First-principles data

AgCuBr₂ [P4̄m2], substitutional Te on the Br site, 1 in 16 by DFT (PBEsol) => theoretical widest gap in the density of states around E_F 0.369 eV, theoretical occupied-unoccupied gap 0.000 eV
scheelite-type hafnium germanate by DFT (PBEsol) => theoretical widest gap in the density of states around E_F 4.025 eV, theoretical occupied-unoccupied gap 4.025 eV
ZnMgO₂ [Amm2], neutral missing O atom (site 1 of 6), 24-atom cell by HSE06@PBE => theoretical widest gap in the density of states around E_F 2.384 eV, theoretical occupied-unoccupied gap 2.384 eV; vs measured: Mg0.5Zn0.5O (alloy): band gap 4.5 eV (film)
SnMg₂SiN₄ [C2], substitutional Al on the Sn site, 1 in 4 by DFT (PBE) => theoretical widest gap in the density of states around E_F 2.210 eV, theoretical occupied-unoccupied gap 0.000 eV